{"formula": "Ba2ScO3", "sg": "Immm", "case": "-0.75% uniaxial strain along [001]", "xc": "rev-vdW-DF2", "calculated bandgap [eV]": 0.00}